Computed values

[r2SCAN] Cu2NiAu3Ag3In6 [R3]: energy of formation = -0.08 eV per atom
[AM05] CoGa2 [P4/mmm] (remark: doubtful: it includes the strain energy of another functional's geometry): energy of formation = -0.33 eV per atom
[SevenNet-l3i5 (machine-learned potential)] BiOSc2 [P4/nmm]: energy of formation = -1.81 eV per atom
[rev-vdW-DF2] ordered GeS0.5Se0.5 [Pmn2_1]: energy of formation = -0.32 eV per atom
[r2SCAN-L] ordered W0.4Mo0.6Se2 [Cm], free-standing 2D crystal, layer number N = 1 (remark: doubtful: it includes the strain energy of another functional's geometry): energy of formation = -0.65 eV per atom
[r2SCAN] GaMn2W [P4/mmm] (remark: doubtful): energy of formation = -0.01 eV per atom
[r2SCAN] Se2Ti3 [I4/mmm], free-standing 2D crystal, layer number N = 1 (remark: doubtful: it includes the strain energy of another functional's geometry): energy of formation = -1.04 eV per atom
[r2SCAN+SOC] AuMoV2 [P4/nmm] (remark: doubtful: it includes the strain energy of another functional's geometry): energy of formation = -0.11 eV per atom
[HSE06] Al5Co2Ni [I4mm] (remark: doubtful: it includes the strain energy of another functional's geometry): energy of formation = -0.28 eV per atom
[N12] Al2CY6 [Fm-3m] (remark: doubtful: it includes the strain energy of another functional's geometry): energy of formation = -0.31 eV per atom
[PBEsol] In10La2MnRe [I4/mmm]: energy of formation = -0.18 eV per atom
[PBEsol] CuSeSrTe2Y [Cmcm]: energy of formation = -1.33 eV per atom
[HSE06] BaPdCl4 [Pbcn]: energy of formation = -1.73 eV per atom
[r2SCAN] TaNb3Pt4Si4 [Pm]: energy of formation = -0.84 eV per atom
[HSE06] Mg2Pd5Pt7Sc2 [I-42m]: energy of formation = -0.89 eV per atom
[r2SCAN+SOC] ordered ZrMoSi0.5Ge0.5 [P2_1/m] (remark: doubtful: it includes the strain energy of another functional's geometry): energy of formation = -0.71 eV per atom
[r2SCAN-L] GaYZn2 [P6_3/mmc] (remark: doubtful: it includes the strain energy of another functional's geometry): energy of formation = -0.40 eV per atom
[HSE06] Rb2BaCd2Se2S2 [Cm]: energy of formation = -1.27 eV per atom
[PET-OMat-S (machine-learned potential)] Au12ZnCu3 [Im-3m]: energy of formation = -0.06 eV per atom
[HSE06] H-type lanthanum disilicate [P-1]: energy of formation = -3.35 eV per atom
[PBEsol] AlHf4P [I422]: energy of formation = -0.72 eV per atom
[SOGGA] Lu6PS4 [Cmcm] (remark: doubtful: it includes the strain energy of another functional's geometry): energy of formation = -1.68 eV per atom
[MACE-MPA-0 (machine-learned potential)] N7V3Zr4 [R3m]: energy of formation = -1.38 eV per atom
[PET-MAD-S 1.6 (machine-learned potential)] Ge2Si4Ta2Ti [P1]: energy of formation = -0.40 eV per atom
[MS1] Ag2Fe2Rh8AlGa3 [I4/mmm] (remark: doubtful: it includes the strain energy of another functional's geometry): energy of formation = -0.43 eV per atom
[HSE06] BiS3Sc4 [Pmmm] (remark: doubtful: it includes the strain energy of another functional's geometry): energy of formation = -1.60 eV per atom
[PBEsol+D3(BJ)] KPO2F2 [Pnma] (remark: doubtful: it includes the strain energy of another functional's geometry): energy of formation = -2.58 eV per atom
[PET-OMat-S (machine-learned potential)] AgCo8Ni [P3m1]: energy of formation = 0.11 eV per atom
[PET-MAD-S 1.6 (machine-learned potential)] Cu5Pd2Rh [I4/mmm]: energy of formation = -0.03 eV per atom
[PBEsol] RbAmO2F2 [R-3m]: energy of formation = -2.77 eV per atom
[r2SCAN+rVV10] CoHf2Zr [Cmc2_1]: energy of formation = -0.15 eV per atom
[mBEEF] Co2Ti3Ge4 [C2/m] (remark: doubtful: it includes the strain energy of another functional's geometry): energy of formation = -0.49 eV per atom